First-principles data

crystal	case	method	remark	core-level Ru 3d5/2 binding energy (from the Fermi level, calibrated to one measured line) [eV]	core-level Ru 3d5/2 binding-energy shift (relative to the substrate's own line) [eV]
bare Ru(0001) slab	surface Ru atom (bonded to 9 Ru, and to O of the adsorbate; level with the adsorbate-free surface's top heavy atom; one of 3 alike) beside intact adsorbed O2, coverage 0.99 per nm²	PBEsol ΔSCF on r2SCAN+rVV10 geometries	at best metastable, as a reacted form is lower	279.83	-0.16